Simulation summary

Within rev-vdW-DF2, Ta((CH3)3CN)(HN(CH3)2)(N(CH3)2)2(NH2) adsorbed on N-terminated ε-TaN(10-11) is found to have a minimum bond length from adsorbed-species tantalum to surface nitrogen of 2.31 Å, a shortest Ta(adsorbate)–Ta(surface) bond length of 3.01 Å, a minimum bond length from adsorbed-species hydrogen to surface tantalum of 2.23 Å, a minimum bond length from adsorbed-species nitrogen to surface tantalum of 2.17 Å, a longest intra-adsorbate C-C bond length of 1.56 Å and a longest Ta-N bond length in the adsorbate of 2.64 Å.